Calculated properties

ZnMoO4 in I-4; DFT-r2SCAN; ε_elec from r2SCAN 2.39
ZnBe4S5 in I-4; DFT-r2SCAN; ε_elec from r2SCAN 5.07